First-principles data

According to r2SCAN, Ac2Pd6Si in P4mm has a net magnetic moment of 0.00 μB/atom.

At the r2SCAN+rVV10 level, orthorhombic CsRbHf4Zr4N10 in Pmc21 shows a net magnetic moment of 0.00 μB/atom.

At the r2SCAN+rVV10 level, tetragonal Ti4Al3Bi in P4/nmm shows a net magnetic moment of 0.00 μB/atom.

According to r2SCAN, orthorhombic Ca9In10Ge12O48 in F222 has a net magnetic moment of 0.00 μB/atom.

At the r2SCAN level, TiRu2OsAl2 in P-3m1 shows a net magnetic moment of 0.00 μB/atom.

At the r2SCAN+rVV10 level, monoclinic Ac4Si2PO8Cl in P21/m shows a net magnetic moment of 0.00 μB/atom.

At the HSE06+D3 level, Cs6As2Se7 in P-1 shows a net magnetic moment of 0.00 μB/atom.

At the r2SCAN level, Sc5Zr2Ta3Os10 in R3m shows a net magnetic moment of 0.00 μB/atom.

At the r2SCAN level, monoclinic Sn7Nb4O24 in C2/m shows a net magnetic moment of 0.00 μB/atom.

At the r2SCAN+rVV10 level, Li3Zn4In2AlS10 in P1 shows a net magnetic moment of 0.00 μB/atom.

According to rev-vdW-DF2, monoclinic W2Te3 in C2/m has a net magnetic moment of 0.00 μB/atom.

At the r2SCAN level, rhombohedral Cu6Ge in R-3m shows a net magnetic moment of 0.00 μB/atom.

At the r2SCAN+rVV10 level, monoclinic Mg2Cd5Sb2Te4 in C2/c shows a net magnetic moment of 0.00 μB/atom.

According to r2SCAN, orthorhombic Ba2ZnHfO5 in Imma has a net magnetic moment of 0.00 μB/atom.

According to r2SCAN, hexagonal Nb2VN3 in P-62m has a net magnetic moment of 0.00 μB/atom.

At the HSE06 level, orthorhombic Zn(OH)F in P212121 shows a net magnetic moment of 0.00 μB/atom.

According to r2SCAN+rVV10, triclinic Lu6Mg3O2N2Se6F2 in P-1 has a net magnetic moment of 0.00 μB/atom.

At the r2SCAN level, half-Heusler HfIrSb shows a net magnetic moment of 0.00 μB/atom.

According to HSE06, tetragonal ZnGeMoO6 in P42nm has a net magnetic moment of 0.00 μB/atom.

According to r2SCAN, rhombohedral Cs8H3S in R-3m has a net magnetic moment of 0.06 μB/atom.

At the r2SCAN level, trigonal RuPd4Al4Sn2 in P-3m1 shows a net magnetic moment of 0.00 μB/atom.

At the r2SCAN level, hexagonal PdAuRe2N4 in P-6m2 shows a net magnetic moment of 0.00 μB/atom.

At the r2SCAN level, Cu6SeS2 in P41212 shows a net magnetic moment of 0.00 μB/atom.

At the r2SCAN level, CaTe2O5 in Pbcn shows a net magnetic moment of 0.00 μB/atom.